First-principles data

DFT-HSE06 run on triclinic C9H17NO3 in P-1 finished: computed bandgap = 6.23 eV